Simulation summary

Cu2BeSiS4 (I-42m)
functional: r2SCAN
single-axis rms displacement u_rms (Cu, 0 K): 0.050 Å
single-axis rms displacement u_rms (Be, 0 K): 0.070 Å
single-axis rms displacement u_rms (Si, 0 K): 0.047 Å
single-axis rms displacement u_rms (S, 0 K): 0.048 Å

bismuth selenide (BiSe2) (C2/m)
functional: HSE06 + SOC
thermoelectric power of the undoped crystal along its lowest-resistivity direction at 600 K: -153 μV K⁻¹
thermoelectric power of the undoped crystal along its lowest-resistivity direction at 900 K: -140 μV K⁻¹
intrinsic Seebeck coefficient along the second most conductive axis at 600 K: -476 μV K⁻¹
intrinsic Seebeck coefficient along the second most conductive axis at 900 K: -355 μV K⁻¹
thermoelectric power of the undoped crystal along its least conducting principal axis at 600 K: -338 μV K⁻¹
thermoelectric power of the undoped crystal along its least conducting principal axis at 900 K: -14 μV K⁻¹